Calculated properties

LAK on r²SCAN geometries predicts that an O atom (bonded to 1 In, 1 Ga and 2 Zn; 2.91 Å from the defect) at an O vacancy with one H 2.7 Å away (charge -1; as H on metal; the missing O was bonded to 1 In and 3 Zn; the metals nearest to the vacant site are In at 1.4 Å, Zn at 2.2 Å, Zn at 2.4 Å, Zn at 3.0 Å and In at 3.2 Å) in amorphous-phase InGaZnO4 (remark: such values missed their lab check; a learned potential made the glass; metals trap two of the electrons, and in HSE06 such forms are almost never as stable as charge +1; includes a lasting rearrangement of the glass) has a C_Q(¹⁷O) of 2.91 MHz.
LAK on r²SCAN geometries predicts that an O atom (bonded to 2 In and 1 Ga; to 2 In, 1 Ga and 1 Zn without the defect; 3.67 Å from the defect) at interstitial H (charge +1; as a hydroxyl; nearest metals In at 2.4 Å, In at 2.6 Å, Ga at 3.0 Å, In at 3.1 Å and In at 3.3 Å) in amorphous In-Ga-Zn-O (In:Ga:Zn = 3:2:1) (remark: such values missed their lab check; a learned potential made the glass) has a C_Q(¹⁷O) of -4.22 MHz.
DFT (r2SCAN) predicts that an O atom (bonded to 3 In; 3.13 Å from the defect) at an O vacancy holding one H (charge -1; as H on metal; the missing O was bonded to 3 In; nearest metals In at 1.9 Å, In at 2.0 Å, In at 3.4 Å, In at 3.5 Å and Zn at 3.5 Å) in amorphous In-Zn oxide (In:Zn = 5:1) (remark: such values missed their lab check; a learned potential made the glass; it may ionize in a larger cell; metals trap two of the electrons, and in HSE06 such forms are almost never as stable as charge +1) has a C_Q(¹⁷O) of 5.08 MHz and an EFG asymmetry parameter η of 0.54.
HSE06 on r²SCAN geometries gives an O atom (bonded to 1 Ga and 2 Zn at 1.83 to 1.96 Å) in amorphous In-Ga-Zn-O (In:Ga:Zn = 1:3:6) (pristine, quenched model 5) (remark: such values missed their lab check; a learned potential made the glass) a C_Q(¹⁷O) of -4.22 MHz.
HSE06 on r²SCAN geometries gives an O atom (bonded to 1 Ga and 2 Zn; 1.68 Å from the defect) at interstitial H (charge +1; as a hydroxyl; nearest metals Zn at 2.3 Å, Zn at 2.3 Å, Zn at 2.4 Å, Zn at 2.6 Å and Zn at 2.9 Å) in amorphous Ga-Zn oxide (Ga:Zn = 1:5) (remark: such values missed their lab check; a learned potential made the glass) a C_Q(¹⁷O) of 3.99 MHz.
DFT (r2SCAN) predicts that an O atom (bonded to 2 In and 2 Zn; 3.43 Å from the defect) at an O vacancy holding two H (charge +2; as one H on metal and a hydroxyl; the missing O was bonded to 1 In and 2 Zn; nearest metals Zn at 1.9 Å, Zn at 2.0 Å, In at 2.2 Å, Zn at 2.7 Å and Zn at 3.1 Å) in amorphous In-Ga-Zn-O (In:Ga:Zn = 5:1:6) (remark: such values missed their lab check; a learned potential made the glass) has a C_Q(¹⁷O) of -2.92 MHz and an EFG asymmetry parameter η of 0.79.
DFT (r2SCAN) gives an O atom (bonded to 4 In; 3.56 Å from the defect) at interstitial H (charge +1; as a hydroxyl; nearest metals Zn at 2.4 Å, Zn at 2.5 Å, In at 2.6 Å, Zn at 2.6 Å and Zn at 3.0 Å) in amorphous indium-zinc oxide (2:1 In:Zn) (remark: such values missed their lab check; a learned potential made the glass) a C_Q(¹⁷O) of 4.72 MHz and an EFG asymmetry parameter η of 0.41.
DFT (r2SCAN) gives an O atom (bonded to 3 Ga; 3.25 Å from the defect) at an O vacancy with one H 2.2 Å away (charge -1; as H on metal; the missing O was bonded to 3 Ga; the metals nearest to the vacant site are Ga at 1.5 Å, Ga at 1.6 Å, Ga at 2.2 Å, In at 3.2 Å and Ga at 3.4 Å) in amorphous In-Ga oxide (In:Ga = 1:5) (remark: such values missed their lab check; a learned potential made the glass; metals trap two of the electrons, and in HSE06 such forms are almost never as stable as charge +1) a C_Q(¹⁷O) of 4.48 MHz and an EFG asymmetry parameter η of 0.20.
LAK on r²SCAN geometries predicts that an O atom (bonded to 1 Ga and 2 Zn; 1.94 Å from the defect) at interstitial H (charge -1; as a hydroxyl; nearest metals Ga at 2.3 Å, Ga at 2.3 Å, Zn at 2.8 Å, Zn at 3.0 Å and In at 3.0 Å) in amorphous In-Ga-Zn-O (In:Ga:Zn = 1:2:1) (remark: such values missed their lab check; a learned potential made the glass; metals trap two of the electrons, and in HSE06 such forms are almost never as stable as charge +1; includes a lasting rearrangement of the glass) has a C_Q(¹⁷O) of 5.09 MHz.
DFT (r2SCAN) predicts that an O atom (bonded to 2 Ga and 1 Zn; 3.05 Å from the defect) at an O vacancy (charge +2; the missing O was bonded to 2 Ga and 1 Zn; nearest metals Ga at 2.3 Å, Ga at 2.5 Å, Ga at 2.6 Å, Zn at 3.1 Å and Ga at 3.4 Å) in amorphous Ga-Zn oxide (Ga:Zn = 2:1) (remark: such values missed their lab check; a learned potential made the glass) has a C_Q(¹⁷O) of 6.37 MHz and an EFG asymmetry parameter η of 0.13.
LAK on r²SCAN geometries gives an O atom (bonded to 3 In and 1 Ga; 3.08 Å from the defect) at two interstitial H from a split H2 (charge 0; as one H on metal and a hydroxyl; the metals nearest to either H are In at 1.7 Å, Zn at 2.5 Å, Ga at 2.6 Å, In at 2.6 Å and Ga at 3.0 Å) in amorphous In-Ga-Zn-O (In:Ga:Zn = 2:1:1) (remark: such values missed their lab check; a learned potential made the glass; the structure isn't a minimum in HSE06; the sign means little, as η is near 1) a C_Q(¹⁷O) of -1.92 MHz.
HSE06 on r²SCAN geometries predicts that an O atom (bonded to 3 In and 1 Zn; 2.62 Å from the defect) at interstitial H (charge -1; as a hydroxyl; nearest metals Zn at 2.5 Å, In at 2.5 Å, Zn at 2.5 Å, Zn at 2.6 Å and In at 2.7 Å) in amorphous In-Ga-Zn oxide (In:Ga:Zn = 2:1:3) (remark: such values missed their lab check; a learned potential made the glass; it may ionize in a larger cell; metals trap two of the electrons, and in HSE06 such forms are almost never as stable as charge +1) has a C_Q(¹⁷O) of 1.82 MHz.